Simulation summary

Calculations on the (001) surface of FeVO4·H2O (space group P-1) (ending in O over O and FeH2, from the bulk band edges) with r2SCAN+U yield an E_vac − E_VBM of 7.56 eV.

With HSE, we obtain for a KNaTeO₃·3H₂O(101̄0) slab (space group P31c) (terminated by half a plane of Te₂O₂, with H beneath, from the bulk band edges) an E_vac − E_VBM of 6.62 eV.